Computed values

Formula; Case; Theory; Remark; Result
initially bare Si(100), with buckled dimers (p(2×2)), after adding 13.5 F per nm²; one impact of a neutral 50 eV Ar atom, incident along the normal, aimed at a point 0.1 Å from the highest Si atom, on a line that passes 1.30 Å from F 0.8 Å above the top and 1.50 Å from F 0.6 Å above the top, slab at 0 K, at the moment of the greatest force on the projectile; r2SCAN molecular dynamics; "the slab is thin for this impact; one trajectory, not a mean"; depth of the incident particle beneath the highest host atom (negative when above) -1.21 Å
F-bearing amorphous SiO₂, rearranged; one impact of a neutral 25 eV Xe atom, incident along the normal, aimed at a point 0.1 Å from the highest Si atom, on a line that passes 0.89 Å from F 0.8 Å above the top and 0.10 Å from Si 0.4 Å below the top, slab at 0 K, depths below the host's highest atom, negative above it; r2SCAN molecular dynamics; "one trajectory, not a mean; a learned potential made the glass"; "instantaneous penetration depth of the projectile at 101.4 fs -0.54 Å; instantaneous penetration depth of the projectile at 184 fs -0.10 Å; instantaneous penetration depth of the projectile at 267.2 fs -0.15 Å; instantaneous penetration depth of the projectile at 392.2 fs -1.12 Å; instantaneous penetration depth of the projectile at 472.9 fs -1.81 Å"
bare monoclinic HfO2(-111); one impact of a neutral 25 eV C atom, incident along the normal, on a line that passes 0.80 Å from O 1.2 Å below the top and 1.59 Å from Hf 1.2 Å below the top, slab at 0 K, depths below the host's highest atom, negative above it; r2SCAN molecular dynamics; one trajectory, not a mean; "instantaneous penetration depth of the projectile at 0.4 fs -2.66 Å; instantaneous penetration depth of the projectile at 3.6 fs -2.03 Å; instantaneous penetration depth of the projectile at 6.7 fs -1.40 Å; instantaneous penetration depth of the projectile at 9.8 fs -0.77 Å; instantaneous penetration depth of the projectile at 12.9 fs -0.14 Å; instantaneous penetration depth of the projectile at 16 fs 0.47 Å"
clean (0001) surface of ruthenium; one impact of a neutral 25 eV H atom, incident along the normal, on a line that passes 0.77 Å from Ru at the top and 1.30 Å from Ru 2.0 Å below the top, slab at 0 K, depths below the host's highest atom, negative above it; r2SCAN molecular dynamics; "one trajectory, not a mean; leaves out the loss to the electrons, which may be larger"; "instantaneous penetration depth of the projectile at 0.1 fs -2.71 Å; instantaneous penetration depth of the projectile at 1 fs -2.08 Å; instantaneous penetration depth of the projectile at 1.9 fs -1.45 Å; instantaneous penetration depth of the projectile at 2.8 fs -0.82 Å; instantaneous penetration depth of the projectile at 3.8 fs -0.25 Å; instantaneous penetration depth of the projectile at 4.8 fs 0.16 Å"
rearranged configuration of F- and NH-bearing amorphous Si₃N₄; one impact of a neutral 25 eV Br atom, incident along the normal, aimed at a point 0.1 Å from the highest Si atom, on a line that passes 0.69 Å from F 0.6 Å above the top and 0.10 Å from Si 0.8 Å below the top, slab at 0 K, depths below the host's highest atom, negative above it; r2SCAN molecular dynamics; "one trajectory, not a mean; a learned potential made the glass"; "instantaneous penetration depth of the projectile at 1.2 fs -3.96 Å; instantaneous penetration depth of the projectile at 9.3 fs -3.33 Å; instantaneous penetration depth of the projectile at 17.4 fs -2.70 Å; instantaneous penetration depth of the projectile at 25.5 fs -2.09 Å; instantaneous penetration depth of the projectile at 29.2 fs -1.84 Å; instantaneous penetration depth of the projectile at 35.3 fs -1.48 Å"